Calculated properties

compound, space group, functional, remark, result
KCrS2O8, C2/m, r²SCAN+U, -, frequency of the most intense IR-active mode 998 cm⁻¹; integrated intensity of the strongest infrared band 3023 km/mol per formula unit; ΣI_IR/V (all modes) 57.00 km/mol per Å³; strength of the most intense infrared absorption line normalised to the summed strength of all lines 33 %; maximum zone-center phonon frequency without the nonanalytic correction 1289 cm⁻¹
CrYO3, Pnma, r²SCAN+U, with a line 97% as strong at 406 cm⁻¹, frequency of the most intense IR-active mode 466 cm⁻¹
CrMn2I4Br2, C2/m, r2SCAN meta-GGA, with a line 95% as strong at 105 cm⁻¹, frequency of the most intense IR-active mode 123 cm⁻¹
NbGaO4, I41md, r²SCAN+U, with a line 83% as strong at 278 cm⁻¹, frequency of the most intense IR-active mode 174 cm⁻¹
melilite-type ZnBa2Ge2O7, -, r²SCAN+U, with a line 81% as strong at 690 cm⁻¹, frequency of the most intense IR-active mode 307 cm⁻¹
Fe5SiO8, P21/c, r²SCAN+U, with a line 82% as strong at 424 cm⁻¹, frequency of the most intense IR-active mode 814 cm⁻¹
CrSr2O3Cl, P4/nmm, r²SCAN+U, with a line 90% as strong at 375 cm⁻¹, frequency of the most intense IR-active mode 515 cm⁻¹